cubic copper (Cu) (Fm-3m, #225), P_Cu–S_Cu defect pair, 108-site supercell, 3.14 Å apart, on lattice sites 2.53 Å apart, sharing no host neighbours by DFT (r2SCAN) → closest S-Cu contact 2.27 Å, displacement of S from the ideal lattice site 0.37 Å